First-principles data

- CH₃OH on Ru(0001) with 3.1 Me-amd nm⁻² preadsorbed, 1.59 nm² cell, Me-amd: N,N'-dimethylacetamidinate: RPBE//rev-vdW-DF2 (remark: the same calculation in rev-vdW-DF2 missed its lab check on clean surfaces; the clean surface's cell may differ in width; it binds differently on the clean surface) shift in adsorption energy vs. the clean surface (positive if weaker) 0.24 eV
- Ru(dmbd)(CO)3 adsorbed on Al-terminated RuAl(100) precovered with 1.2 dmbd per nm², 1.61 nm² cell, dmbd: 2,3-dimethylbutadiene: rev-vdW-DF2 (remark: this method missed its lab check on clean surfaces; it binds differently on the clean surface) shift in adsorption energy vs. the clean surface (positive if weaker) -0.01 eV